First-principles data

| formula | symmetry | case | functional | remark | result |
|---|---|---|---|---|---|
| (001)-oriented Sc₃Se₂S surface | #71 | 17.1 Å slab | LDA | - | density of states within about 0.2 eV of the Fermi level 0.526 states/eV per atom |
| Hf₃Ti₂S₅Se₅ | #8 | two-dimensional structure, 1 monolayer | optB88-vdW | doubtful: it includes the strain energy of another functional's geometry | energy of formation -1.45 eV per atom |
| (010)-oriented Y₂Rh₂Zn surface | #15 | 10.6 Å slab | HSEsol | - | work function 3.31 eV |
| Zr₅C₄N | #12 | neutral V_C (site 2 of 2), 30-atom supercell, elemental reference states | PBEsol | doubtful: it relaxed to a cell whose proportions differ from the given one's by over 8% | defect formation energy 1.04 eV |
| Zr₃Sc₅Pb₈ | #8 | - | PET-OMAD-S (machine-learned potential) | - | volume 24.3 Å³ per atom |
| MgHgZnSe₃ | #156 | Tl_Hg, site fraction 1/4 | MVS | doubtful: the moment doesn't fit the electron count, so bands are partly filled on this k-mesh | net spin moment of the cell 0.777 μB; largest spin moment on one atom 0.229 μB |
| LaCuO3 | P21/c | (001) surface, 12.5 Å film | PBEsol | - | ionization potential 4.90 eV |
| Nb6NiCu | I4/mmm | (100) surface, 4.6 Å film | WC | - | work function 4.03 eV |
| RuGa2Al6 | P31m | neutral Ga vacancy, 27-atom cell, from the pure elements | HSE06 | doubtful: it includes the strain energy of another functional's geometry | defect formation energy 1.40 eV |
| Ba2In2O5 | C2/c | Zn substituting for In, 1 in 8 | WC | doubtful: it includes the strain energy of another functional's geometry | substitution energy 1.55 eV |
| ordered GaP₀.₅Sb₀.₅ | #122 | - | r²SCAN+SOC | - | computed widest gap near the Fermi level 1.128 eV; computed gap between filled and empty levels 1.128 eV |
| Rh₂Ni₃ | - | (0001)-oriented slab, slab thickness ca. 10 Å, Miller indices {111} in the underlying cubic lattice, Cu substitution at the outermost Ni positions | PBEsol+SOC | - | computed band gap 0.00 eV |
| stannite Cu2CdSnS4 | I-42m | Co substituting for Sn, 1 in 4 | r²SCAN | doubtful: the moment doesn't fit the electron count, so bands are partly filled on this k-mesh | net spin moment of the cell 2.111 μB; largest spin moment on one atom 2.168 μB |
| Sr₂Ni₉Ga | #65 | Al_Ga, site fraction 1/4 | PBEsol | - | substitution energy -0.03 eV |
| Ni₂Si | - | (100)-oriented slab, ca. 8 Å thick, outermost nickel exchanged for cobalt | HSE06 | - | computed band gap 0.00 eV |
| LiAg₃Cl₄ | #121 | - | r²SCAN+D4+SOC | - | mean electron mass 0.40 electron masses |